DFT results

HISS gives an O-vacancy center plus extra H in the near-interface region of the HfO2/Si(001) structure (interface 1 (upper Si(001) against HfO2) + 2.7 Å into a-HfO2) (remark: one site in one model; shallow levels aren't counted; the passivant doesn't stay bonded at the defect; a nearby site is lower; a lower state of another sort isn't counted; includes a wider rearrangement of the stack; its depth differs with its charge) a most stable defect charge state with the Fermi energy at the top of the silicon valence band of 3 e and a stable charge state at the Si CBM of 1 e.
TASK gives N on Si's site with added H near the interface of nitrided SiO2 on Si(001) (2.6 Å into the Si from interface 1) (remark: one site in one model; shallow levels aren't counted; the passivant doesn't stay bonded at the defect; includes a wider rearrangement of the stack) a most stable defect charge state with the Fermi energy at the top of the silicon valence band of 1 e and a stable charge state at the Si CBM of -1 e.